Calculated properties

Q: What does r²SCAN molecular dynamics give for one impact of a neutral 5 eV Cl atom on F-modified Si(100) (13.5 F nm⁻² added to the bare p(2×2) buckled-dimer reconstruction) (along the normal, aimed 0.1 Å from the highest Si atom, closest distance of the line 1.30 Å to F 0.8 Å above the top and 1.50 Å to F 0.6 Å above the top, with the slab at 0 K, depths taken from the host's highest atom, positive beneath, negative above) (remark: one trajectory, not a mean)?
A: The gain in potential energy (at 1.3 fs) is -0.18 eV, the gain in potential energy (at 13.2 fs) is -0.15 eV, the gain in potential energy (at 25.1 fs) is 0.41 eV, the gain in potential energy (at 42.4 fs) is 1.44 eV, the gain in potential energy (at 44.7 fs) is 1.49 eV and the gain in potential energy (at 74.3 fs) is 2.63 eV.